According to rev-vdW-DF2, BH$_{2}$ on Mo(110) at an initial Cp coverage of 2.3 nm⁻² (slab cell with a surface area of 1.75 nm²) has a nearest surface Mo distance from adsorbate B of 2.15 angstrom, a nearest surface Mo distance from adsorbate H of 2.11 angstrom and a maximum B-H bond length within the adsorbate of 1.25 angstrom.